gaseous Ir(EtCp)(CO)2⁻, doublet, anion of: dicarbonyl(ethylcyclopentadienyl)iridium by ωB97X-D3(BJ) → minimum Hirshfeld spin population on a single CO ligand 0.16, Hirshfeld spin pop. per CO ligand (max) 0.30
PdH in Fm-3m by rev-vdW-DF2 (remark: not checked against measurements; counts from a falsely ferromagnetic state of an element; has imaginary modes) → Gibbs formation energy at 200 °C under 1 bar H2, from solid Pd, harmonic phonons -0.035 eV atom⁻¹, Gibbs formation energy at 300 °C under 1 bar H2, from solid Pd, harmonic phonons -0.025 eV atom⁻¹, Gibbs formation energy at 400 °C under 1 bar H2, from solid Pd, harmonic phonons -0.015 eV atom⁻¹
Al substituting for Ni at the Σ5 (310)[001] symmetric tilt grain boundary in CsCl-type NiAl, 3.86 solute atoms per nm² by r²SCAN (remark: the solute changed the boundary's structure) → shortest Al–Ni interatomic distance 2.30 Å, nearest-neighbour Al–Al spacing (minimum) 2.72 Å, additional expansion perpendicular to the boundary plane vs. the clean boundary 0.21 Å
gas-phase dissociative ionization e⁻ + BH2(NHtBu) → BH2 + NHtBu⁺ (rearranged) + 2 e⁻ by r²SCAN-D4//ωB97X-D3(BJ) (remark: not checked against measurements) → E_th (thermochemical, 0 K) 10.58 eV